LuPt2Si2 (I4/mmm, no. 139)
functional: r²SCAN
average Bader volume of Lu: 14.4 Å^3
average Bader volume of Pt: 21.5 Å^3
average Bader volume of Si: 13.1 Å^3

NiCu2P (R3m, no. 160)
functional: r²SCAN
average Bader volume of Ni: 11.0 Å^3
average Bader volume of Cu: 11.3 Å^3
average Bader volume of P: 14.6 Å^3

Sc4Ru2Sn5 (P2/m, no. 10)
functional: r²SCAN
average Bader volume of Sc: 11.6 Å^3
average Bader volume of Ru: 23.1 Å^3
average Bader volume of Sn: 28.4 Å^3

C16H11NO3 (P-1, no. 2)
functional: r²SCAN+rVV10
average Bader volume of C: 9.6 Å^3
average Bader volume of H: 5.5 Å^3
average Bader volume of O: 17.0 Å^3
average Bader volume of N: 13.3 Å^3

TaMn3Rh4 (P4/mmm, no. 123)
functional: r²SCAN
average Bader volume of Ta: 12.7 Å^3
average Bader volume of Mn: 10.7 Å^3
average Bader volume of Rh: 17.9 Å^3

SrPd2SbAs (I4/mmm, no. 139)
functional: r²SCAN
average Bader volume of Sr: 19.0 Å^3
average Bader volume of Pd: 21.5 Å^3
average Bader volume of Sb: 26.5 Å^3
average Bader volume of As: 20.9 Å^3

ordered Ba0.25Ca0.75 (Pmmm, no. 47)
functional: r²SCAN
average Bader volume of Ba: 45.0 Å^3
average Bader volume of Ca: 49.4 Å^3

Rb2Sr2IrO6 (C2/m, no. 12)
functional: r²SCAN
average Bader volume of Rb: 26.0 Å^3
average Bader volume of Sr: 17.3 Å^3
average Bader volume of Ir: 11.0 Å^3
average Bader volume of O: 16.3 Å^3

V4MoRu3 (Pmmm, no. 47)
functional: r²SCAN
average Bader volume of V: 9.6 Å^3
average Bader volume of Mo: 16.5 Å^3
average Bader volume of Ru: 17.9 Å^3

RbIr2F11 (Ibam)
functional: r²SCAN
average Bader volume of Rb: 26.6 Å^3
average Bader volume of Ir: 11.0 Å^3
average Bader volume of F: 15.6 Å^3

Ba4SrAu5 (P4/mmm)
functional: r²SCAN
average Bader volume of Ba: 27.2 Å^3
average Bader volume of Sr: 19.7 Å^3
average Bader volume of Au: 36.0 Å^3

Ni3OF5 (P21)
functional: r²SCAN+U
average Bader volume of Ni: 8.6 Å^3
average Bader volume of O: 12.5 Å^3
average Bader volume of F: 12.2 Å^3